According to DD-PBE0 on HSE06 geometries, vanadium on the Ga site in ZB gallium arsenide (charge 0, spin 1, about Td symmetry, nucleus: As with 3 Ga at 2.45 to 2.46 Å and 1 V at 2.47 Å, 2.47 Å from the atom with the most spin, mean of 4 alike) has an arsenic-75 quadrupolar coupling constant CQ of -75.4 MHz and a Voronoi atomic spin population ρ of -0.040 electrons.